Simulation summary

Q: What does r2SCAN give for La3MgPt (space group C2/m)?
A: The shear modulus is 8.4 GPa, the Young's modulus is 23.3 GPa, the Poisson ratio is 0.39, the density is 6.91 g/cm³, the hydrostatic bulk modulus is 33.6 GPa and the universal anisotropy index is 11.

Task: estimate the r2SCAN result for intermetallic TaNb<sub>2</sub>Sn (space group P4<sub>2</sub>/mmc).
Answer: shear modulus 48.3 GPa, Young's modulus 133 GPa, Poisson ratio 0.38, density 10.8 g/cm³, hydrostatic bulk modulus 178 GPa and universal anisotropy index 1.5

Q: What does r2SCAN give for intermetallic NbNi<sub>4</sub>Cu (space group F-43m)?
A: The shear modulus is 104 GPa, the Young's modulus is 270 GPa, the Poisson ratio is 0.30, the density is 9.18 g/cm³, the hydrostatic bulk modulus is 223 GPa and the universal anisotropy index is 0.15.

Q: What does r2SCAN give for intermetallic ScCu<sub>4</sub>Zn<sub>8</sub> (space group I4/mmm)?
A: The shear modulus is 46.3 GPa, the Young's modulus is 122 GPa, the Poisson ratio is 0.32, the density is 7.61 g/cm³, the hydrostatic bulk modulus is 114 GPa and the universal anisotropy index is 0.67.

Q: What does r2SCAN give for ordered Hf<sub>2</sub>BiAs<sub>0.5</sub>P<sub>0.5</sub> (space group P-3m1)?
A: The shear modulus is 62.6 GPa, the Young's modulus is 159 GPa, the Poisson ratio is 0.27, the density is 11.8 g/cm³, the hydrostatic bulk modulus is 116 GPa and the universal anisotropy index is 0.92.

Q: What does r2SCAN+U give for the copper magnesium cobalt oxide CuMg<sub>6</sub>CoO<sub>8</sub> (space group P4/mmm)?
A: The shear modulus is 117 GPa, the Young's modulus is 286 GPa, the Poisson ratio is 0.23, the density is 4.40 g/cm³, the hydrostatic bulk modulus is 175 GPa and the universal anisotropy index is 0.13.

Task: estimate the r2SCAN result for intermetallic Ti<sub>3</sub>Ir<sub>2</sub>Pt (space group P4/mmm).
Answer: shear modulus 93.4 GPa, Young's modulus 246 GPa, Poisson ratio 0.32, density 13.3 g/cm³, hydrostatic bulk modulus 226 GPa and universal anisotropy index 0.31

Task: estimate the r2SCAN+rVV10 result for SrBi2SnS6 (space group R3).
Answer: shear modulus 12.4 GPa, Young's modulus 34.7 GPa, Poisson ratio 0.40, density 5.13 g/cm³, hydrostatic bulk modulus 58.3 GPa and universal anisotropy index 3.3

Q: What does r2SCAN give for HfRhAu2 (space group Pmmn)?
A: The shear modulus is 57.2 GPa, the Young's modulus is 156 GPa, the Poisson ratio is 0.36, the density is 16.6 g/cm³, the hydrostatic bulk modulus is 190 GPa and the universal anisotropy index is 1.3.

Q: What does r2SCAN give for the titanium gold indium carbide Ti<sub>4</sub>AuInC<sub>2</sub> (space group P-6m2)?
A: The shear modulus is 81.8 GPa, the Young's modulus is 208 GPa, the Poisson ratio is 0.27, the density is 7.59 g/cm³, the hydrostatic bulk modulus is 152 GPa and the universal anisotropy index is 0.28.

Task: estimate the r2SCAN result for Sr2Ga3Si (space group Fmmm).
Answer: shear modulus 46.6 GPa, Young's modulus 108 GPa, Poisson ratio 0.16, density 4.61 g/cm³, hydrostatic bulk modulus 51.6 GPa and universal anisotropy index 0.47

Task: estimate the r2SCAN result for intermetallic Ni<sub>3</sub>ZnGa<sub>2</sub> (space group P4/mmm).
Answer: shear modulus 45.1 GPa, Young's modulus 125 GPa, Poisson ratio 0.38, density 8.93 g/cm³, hydrostatic bulk modulus 174 GPa and universal anisotropy index 11